Simulation summary

MACE-MPA-0 (machine-learned potential) gives Nb5Co in Cmmm a bulk modulus of 195 GPa.
hybrid DFT (HSE06) gives Cr1 F6 Hg1 in R-3 a calculated gap between filled and empty levels of 2.888 eV and a largest spin moment on one atom of 1.933 μB.
DFT-LDA gives Mo1 Se1 Te3 W1 in Pmn21 (remark: doubtful: it includes the strain energy of another functional's geometry) an energy of formation of -0.30 eV/atom.
MS0 gives a (100)-oriented surface of Ge1 Ir2 La1 P1 in P4/nmm (d_slab = 4.1 Å) (remark: doubtful) a density of states within about 0.2 eV of the Fermi level of 0.644 states/eV per atom.
SevenNet-0+D3(BJ) (machine-learned potential) gives Si replacing B (Si_B) in B1 Cu1 S1 Se1 in I212121 (site fraction 1/10) a substitution energy of -0.11 eV.
DFT (PBEsol) gives the (010) surface of In3NAsSb in Cm (4.1 Å film) a calculated smallest direct gap of 1.684 eV.
HSE06@PBE gives a sheet of Sn3S4Se2 in C2/m (1 layer) an electron affinity of 4.95 eV.
BLYP gives Ag1 S1 Sc1 Se2 Sr1 in Cmcm a volume of 25.1 Å³/atom.
hybrid DFT (HSE06) predicts that a (001)-oriented surface of Li2 O1 in P42/mnm (d_slab = 18.4 Å) has a calculated smallest direct gap of 4.494 eV.
hybrid DFT (HSE06) gives Y replacing Lu (Y_Lu) in La1 Lu1 O3 in Pnma (site fraction 1/8) a substitution energy of 0.01 eV.
DFT (r2SCAN) gives a neutral Te vacancy (next to 3 In) in a sheet of InSbSeTe2 (35-atom cell) (remark: doubtful) an electron affinity of 4.52 eV.
r2SCAN+rVV10 predicts that a neutral Cu interstitial in GaAl6P7 in R3 (28-atom cell, from the pure elements) (remark: doubtful: it includes the strain energy of another functional's geometry) has a defect formation energy of 2.15 eV.
DSH gives a neutral Zr interstitial in SrZrO3 in C2/m (40-atom cell) (remark: doubtful: the moment doesn't fit the electron count, so bands are partly filled on this k-mesh) a calculated widest gap near the Fermi level of 3.732 eV, a calculated gap between filled and empty levels of 0.000 eV, a net spin moment of the cell of 1 μB and a largest spin moment on one atom of 0.370 μB.
MACE-MPA-0 (machine-learned potential) gives Sr2BiSbO4BrCl in Pm a volume of 22.7 Å³/atom.
HISS gives the (110) surface of MgScRhPd in F-43m (4.5 Å film) (remark: doubtful: it includes the strain energy of another functional's geometry) a surface energy of 1.41 J/m2.
TASK gives Br replacing F (Br_F) (site 1 of 6) in Ag2 F7 Mg1 Sc1 in Imm2 (site fraction 1/28) a calculated widest gap near the Fermi level of 3.596 eV and a calculated gap between filled and empty levels of 3.596 eV.